Calculated properties

reaction MoH2Cp2* + O* → MoH2(cyclo[CCHCHCHCH])(Cp)* + OH* on Mo(110) precovered with 6.8 O per nm², cell cross-section 1.75 nm^2
functional: rev-vdW-DF2
remark: this method missed its lab check on clean surfaces' barriers
energy of the transition state less that on the clean surface, both relative to the gas: 1.04 eV

the reaction Rh(C2H4)2(Cp)* → Rh(C2H4)(Cp)* + C2H4* on Rh(111) precovered with 3.8 NH per nm², 1.57 nm² cell
functional: RPBE//rev-vdW-DF2
remark: only an estimate, as no saddle converged
energy of the transition state less that on the clean surface, both relative to the gas: 0.01 eV

reaction H2* + Cl* → HCl* + H* on Ir(111) precovered with 5.8 I per nm², cell cross-section 1.03 nm^2
functional: r2SCAN+rVV10//rev-vdW-DF2
remark: the same calculation in rev-vdW-DF2 missed its lab check on clean surfaces' barriers; it binds differently on the clean surface; the clean surface's value is doubtful
energy of the transition state less that on the clean surface, both relative to the gas: 0.40 eV

splitting of surface-bound N2O into surface-bound NO and N on the ruthenium (0001) surface already carrying 1.9 ethylcyclopentadienyl ligands per square nanometer, cell cross-section 1.59 nm^2
functional: rev-vdW-DF2
remark: this method missed its lab check on clean surfaces' barriers; the clean surface's value is doubtful; the clean surface's cell may differ in width
energy of the transition state less that on the clean surface, both relative to the gas: -0.26 eV

SiBr2* → SiBr* + Br* on Si-terminated C54-TiSi2(111) (17.6 preadsorbed Si/nm²), cell cross-section 1.36 nm^2
functional: optB88-vdW//rev-vdW-DF2
remark: the same calculation in rev-vdW-DF2 missed its lab check on clean surfaces' barriers; the layer has a lower arrangement that the search missed; the barrier may be far too high, as the path may not begin at the reactant's lowest pose; the surface itself rearranges; the layer rearranges into a lower form than its reference; the search may have missed a lower arrangement of the layer; the clean surface's value is doubtful
energy of the transition state less that on the clean surface, both relative to the gas: -0.99 eV

reaction AlH3(N(CH3)3)* → AlH2(N(CH3)3)* + H* on Al/Ni-terminated NiAl(110) precovered with 1.2 acac per nm², 1.64 nm² cell, acac: acetylacetonate
functional: optB88-vdW//rev-vdW-DF2
remark: the same calculation in rev-vdW-DF2 missed its lab check on clean surfaces' barriers; the clean surface's cell may differ in width
energy of the transition state less that on the clean surface, both relative to the gas: -0.01 eV